DFT results

Within r2SCAN, FeRh2 (space group Cmmm, #65) is found to have a Drude plasma frequency of 4.25 eV, an rms Fermi velocity ⟨v_F²⟩^(1/2) of 3.19 ×10⁵ m/s, a ρλ of 9.49 ×10⁻¹⁶ Ω m², a minimum plasma energy ħω_p of 2.91 eV, a largest intraband plasma frequency of 5.09 eV and a resistivity scaling figure of merit ρλ for the best axis of 6.75 ×10⁻¹⁶ Ω m².

Ti6NbCo5 (space group Immm, #71) was studied in r2SCAN, where its Drude plasma frequency equals 2.89 eV, its rms Fermi velocity ⟨v_F²⟩^(1/2) equals 3.04 ×10⁵ m/s, its ρλ equals 19.2 ×10⁻¹⁶ Ω m², its minimum plasma energy ħω_p equals 2.63 eV, its largest intraband plasma frequency equals 3.04 eV and its resistivity scaling figure of merit ρλ for the best axis equals 17.7 ×10⁻¹⁶ Ω m².

Ca2NiZn2 (space group C2/m, #12) was studied in r2SCAN, where its Drude plasma frequency equals 3.63 eV, its rms Fermi velocity ⟨v_F²⟩^(1/2) equals 4.21 ×10⁵ m/s, its ρλ equals 17.6 ×10⁻¹⁶ Ω m², its minimum plasma energy ħω_p equals 2.85 eV, its largest intraband plasma frequency equals 4.28 eV and its resistivity scaling figure of merit ρλ for the best axis equals 13.8 ×10⁻¹⁶ Ω m².

LaPdAu2Zn2 (space group Cmmm) was studied in r2SCAN, where its Drude plasma frequency equals 5.55 eV, its rms Fermi velocity ⟨v_F²⟩^(1/2) equals 6.75 ×10⁵ m/s, its ρλ equals 11.4 ×10⁻¹⁶ Ω m², its minimum plasma energy ħω_p equals 4.55 eV, its largest intraband plasma frequency equals 6.55 eV and its resistivity scaling figure of merit ρλ for the best axis equals 9.14 ×10⁻¹⁶ Ω m².

Within r2SCAN, Mg3Ag (space group Pmmn, #59) is found to have a Drude plasma frequency of 6.93 eV, an rms Fermi velocity ⟨v_F²⟩^(1/2) of 11.1 ×10⁵ m/s, a ρλ of 11.8 ×10⁻¹⁶ Ω m², a minimum plasma energy ħω_p of 6.89 eV, a largest intraband plasma frequency of 7.01 eV and a resistivity scaling figure of merit ρλ for the best axis of 11.7 ×10⁻¹⁶ Ω m².

Zr6RhZn (space group R-3) was studied in r2SCAN, where its Drude plasma frequency equals 3.17 eV, its rms Fermi velocity ⟨v_F²⟩^(1/2) equals 2.69 ×10⁵ m/s, its ρλ equals 14.4 ×10⁻¹⁶ Ω m², its minimum plasma energy ħω_p equals 3.17 eV, its largest intraband plasma frequency equals 3.18 eV and its resistivity scaling figure of merit ρλ for the best axis equals 14.4 ×10⁻¹⁶ Ω m².

Within r2SCAN, CaPtCuSi2 (space group I-4m2, #119) is found to have a Drude plasma frequency of 5.40 eV, an rms Fermi velocity ⟨v_F²⟩^(1/2) of 6.64 ×10⁵ m/s, a ρλ of 12.0 ×10⁻¹⁶ Ω m², a minimum plasma energy ħω_p of 5.31 eV, a largest intraband plasma frequency of 5.59 eV and a resistivity scaling figure of merit ρλ for the best axis of 11.6 ×10⁻¹⁶ Ω m².

Ca3Cu2Zn7 (space group R-3m, #166) was studied in r2SCAN, where its Drude plasma frequency equals 4.94 eV, its rms Fermi velocity ⟨v_F²⟩^(1/2) equals 5.93 ×10⁵ m/s, its ρλ equals 13.3 ×10⁻¹⁶ Ω m², its minimum plasma energy ħω_p equals 4.78 eV, its largest intraband plasma frequency equals 5.26 eV and its resistivity scaling figure of merit ρλ for the best axis equals 12.0 ×10⁻¹⁶ Ω m².

CeNi2Sb2 (space group P4/nmm, #129) was studied in r2SCAN, where its Drude plasma frequency equals 3.10 eV, its rms Fermi velocity ⟨v_F²⟩^(1/2) equals 4.01 ×10⁵ m/s, its ρλ equals 21.4 ×10⁻¹⁶ Ω m², its minimum plasma energy ħω_p equals 2.44 eV, its largest intraband plasma frequency equals 3.39 eV and its resistivity scaling figure of merit ρλ for the best axis equals 17.8 ×10⁻¹⁶ Ω m².

V4SiC2P (space group P-6m2, #187) was studied in r2SCAN, where its Drude plasma frequency equals 4.15 eV, its rms Fermi velocity ⟨v_F²⟩^(1/2) equals 3.59 ×10⁵ m/s, its ρλ equals 11.3 ×10⁻¹⁶ Ω m², its minimum plasma energy ħω_p equals 3.84 eV, its largest intraband plasma frequency equals 4.71 eV and its resistivity scaling figure of merit ρλ for the best axis equals 9.65 ×10⁻¹⁶ Ω m².

Ca2Cu2Al3 (space group C2/m, #12) was studied in r2SCAN, where its Drude plasma frequency equals 4.66 eV, its rms Fermi velocity ⟨v_F²⟩^(1/2) equals 6.47 ×10⁵ m/s, its ρλ equals 16.4 ×10⁻¹⁶ Ω m², its minimum plasma energy ħω_p equals 4.01 eV, its largest intraband plasma frequency equals 5.01 eV and its resistivity scaling figure of merit ρλ for the best axis equals 14.4 ×10⁻¹⁶ Ω m².

TmRuGa3 (space group Pm-3m) was studied in r2SCAN, where its Drude plasma frequency equals 3.71 eV, its rms Fermi velocity ⟨v_F²⟩^(1/2) equals 5.36 ×10⁵ m/s and its ρλ equals 20.4 ×10⁻¹⁶ Ω m².